## ZnCdSn2O6 (space group R3)
PBE+U results
remark: doubtful: it includes the strain energy of another functional's geometry
energy of mixing ΔE_mix (reference states: CdSnO3 and ZnSnO3, both in space group R-3): 8.912 meV atom⁻¹